DFT results

HSE06 gives a neutral Si-on-Co antisite defect (next to 2 Si and 6 V) in VCoSi (space group R-3m, #166) (24-atom cell, from the pure elements) (remark: doubtful: it includes the strain energy of another functional's geometry) a formation energy of 0.14 eV. MACE-MPA-0 (machine-learned potential) gives neutral H at an interstitial site in Sc6Cu2O (space group P21/c, #14) (36-atom cell, from the pure elements) (remark: doubtful) a formation energy of -0.86 eV. HSE06 gives a neutral Sn vacancy (site 2 of 3) in Ca2RhIr3Sn4 (space group P-4m2) (30-atom cell, from the pure elements) (remark: doubtful: it includes the strain energy of another functional's geometry) a formation energy of 2.66 eV. HSE06 gives a neutral vacancy on the Cs sublattice in CsMg2Zn2As3 (space group P-4m2, #115) (32-atom cell, from the pure elements) (remark: doubtful: it includes the strain energy of another functional's geometry) a formation energy of 2.96 eV. TM gives a neutral I-on-Mg antisite defect (site 1 of 2) in Mg2AgO6I (space group R3, #146) (40-atom cell, from the pure elements) (remark: doubtful: it includes the strain energy of another functional's geometry) a formation energy of 7.42 eV. r2SCAN predicts that a neutral Ga-on-Al antisite defect (next to 4 Ag, 7 Al and 1 Ga) in Ag2GaAl6 (space group C2/m, #12) (27-atom cell, from the pure elements) has a formation energy of 0.06 eV. PBEsol gives a neutral vacancy on the C sublattice (next to 3 Mo and 1 W) in W2MoSiC4 (space group P3m1, #156) (32-atom cell, from the pure elements) a formation energy of 0.17 eV. PBEsol predicts that a neutral Sc interstitial in MgScSe2 (space group P-3m1) (36-atom cell, from the pure elements) has a formation energy of 2.90 eV.